First-principles data

At the r2SCAN+rVV10 with HSE06 band edges level, P21/m ZrS3(001) on Ia-3 In2O3(110) shows an E_v(ZrS3) - E_v(In2O3) of -0.215 eV and an E_c(ZrS3) - E_c(In2O3) of -0.851 eV.